Calculated properties

rev-vdW-DF2//r²SCAN+rVV10 run on clean InN(0001)-2×2 with In adatoms, reaction Ga(C2H5)3(g) → Ga(C2H5)2* + C2H5* (dissociative adsorption; Ga(C2H5)2 goes to the In adatom and C2H5 to the In rest atom) at an adatom and the nearest rest atom (bare In and bare In), 1.30 nm² cell (remark: r2SCAN+rVV10 missed its lab check on barriers; a barrierless path may exist; a lower path may exist) finished: activation energy from the adsorbed state = 0.23 eV, energy barrier of the reverse step = 0.29 eV, energetic span of the reaction path (largest rise from any state to a later one) = 0.23 eV
r²SCAN ΔSCF on r²SCAN+rVV10 geometries run on bare Ir(111) slab, C atom (in C4H12N2Ti; bonded to 3 H and N; one of 4 alike) of the adsorbed product of the step Ti(NMe2)3* → Ti(NMe2)2* + NMe2* (earlier: Ti(NMe2)4 dissociates at its bond to NMe2), coverage 0.98 per nm² (remark: its lab check passed, but had no case like this; the product may have lower forms) finished: binding energy of the C 1s photoemission line (zero at the Fermi level, calibrated using one measured line) = 285.30 eV
PBEsol run on CuInP2S6-type monolayer of AgBiP2Se6 at the transition state of uniform reversal with its dipole opposite to the polar form's, the polar form is taken with its dipole pointing up, in an applied vertical field D/ε0, positive upward, atoms held fixed (remark: not checked against measurements) finished: energy relative to its polar form at 2 V/nm = 50.05 meV per 10-atom cell
optB88-vdW//rev-vdW-DF2 run on the reaction ScCp2Cl* → ScCpCl* + (Cp)* on Al/Sc-terminated Al3Sc(111) precovered with 10.3 Sc per nm², 2.03 nm² cell (remark: the same calculation in rev-vdW-DF2 missed its lab check on clean surfaces' barriers; the program warned about an electronic state; an adsorbed state may be short-lived; it may split as it lands; DFT didn't follow the whole path) finished: forward barrier E_a,fwd, referenced to the adsorbed reactant = 0.42 eV
B2GP-PLYP-D3(BJ)//ωB97X-D3(BJ) run on gas-phase dissociation NbO(OH)(OiPr)2 → NbO(OH)(OiPr) + OiPr (remark: not checked against measurements) finished: bond dissociation energy at 0 K = 4.87 eV
DD-r²SCAN run on hexagonal La2O3 in P-3m1, Fe on La's site, net spin 6 μB at charge +3 and 7 μB at charge +2, in a metastable form at charge +3 (remark: the same atoms are lower as another defect; may be a broken-symmetry spin state; such values missed their lab check) finished: full width at half maximum of the emission band at 0 K for electron capture at charge +3 = 0.47 eV
r²SCAN+rVV10 run on chlorinated α-Al2O3(0001), with 5.1 terminal Cl and 5.1 bridging OH per nm², reaction O-H* + SiH2Cl2 → O-SiH2Cl* + HCl (first ligand exchange), 1.37 nm² cell (remark: not checked against measurements) finished: E_ads before reaction (negative = bound) = -0.25 eV, ΔE from infinitely separated reactants to infinitely separated products = 1.78 eV, net energy change from isolated reactants to isolated products at the most favorable site examined = 0.90 eV, E(adsorbed products before desorption) − E(separated reactants) = 1.54 eV, ΔE_des (gaseous product) = 0.24 eV
r²SCAN run on Hf1 O4 Si1 in #141, defect pair of Si on the Hf site and a Hf vacancy defect, charge -4, C2 symmetry, local vibrational mode: the 3rd highest of 3 found about its light atoms, in a phonon gap (remark: its lab check passed, but had no case like this) finished: ²⁸Si→³⁰Si isotope shift of the harmonic frequency for the defect's Si atom = -6.6 1/cm
CCSD(T)//ωB97X-D3(BJ) run on MoH3Cl + H2 → MoH4 + HCl (gas-phase protonolysis) (remark: the same calculation in ωB97M-V missed its lab check on transition metals' reaction enthalpies) finished: molar reaction enthalpy Δ_rH at T = 298 K = 150.1 kJ mol⁻¹
LAK on r²SCAN geometries run on non-crystalline Ga-Zn oxide of metal composition Ga:Zn = 1:1, O atom (bonded to 2 Ga and 1 Zn; 3.00 Å from the defect) at an O vacancy (charge 0; the missing O was bonded to 2 Ga and 1 Zn; nearest metals Ga at 1.5 Å, Ga at 1.7 Å, Ga at 3.5 Å, Ga at 3.6 Å and Zn at 3.6 Å) (remark: such values missed their lab check; a learned potential made the glass; includes a lasting rearrangement of the glass) finished: oxygen-17 quadrupolar coupling C_Q = 4.38 MHz
HSE06 on r²SCAN geometries run on amorphous In-Ga-Zn oxide (In:Ga:Zn = 1:1:2), O atom (bonded to 2 Ga and 1 Zn; 3.16 Å from the defect) at an O vacancy (charge 0; the missing O was bonded to 2 Ga and 1 Zn; nearest metals Zn at 1.5 Å, Ga at 1.8 Å, Ga at 2.1 Å, Zn at 3.1 Å and Zn at 3.3 Å) (remark: such values missed their lab check; a learned potential made the glass; includes a lasting rearrangement of the glass) finished: oxygen-17 quadrupolar coupling C_Q = 4.92 MHz
rev-vdW-DF2//r²SCAN+rVV10 run on F-covered InP(110) at a coverage of 20.4 F atoms/nm², starting from the clean surface, removal of one surface atom as InF(g), 1.47 nm² cell (remark: not checked against measurements; a rebuilt layer, which a real surface needn't reach; an upper bound) finished: energy cost of removal at the easiest site found, with any ligands abstracted from the surface = 3.45 eV